Computed values

HSE06@PBE gives LiNbO3 (space group P4/mbm) a calculated smallest direct gap of 3.981 eV. Experimentally, LiNbO3 (R3c) has a smallest direct gap of 3.8 eV (single crystal, optical absorption).
SCAN gives TiIrO3 (space group R3c, rhombohedral) a net magnetic moment of 0.20 μB/atom.
SevenNet-l3i5 (machine-learned potential) gives Cd2HgF6 (space group P-3m1) a formation energy of -1.98 eV/atom.
DFT (PBEsol) gives RbZrBr3 (space group P63/mmc) a volume of 30.2 Å³/atom.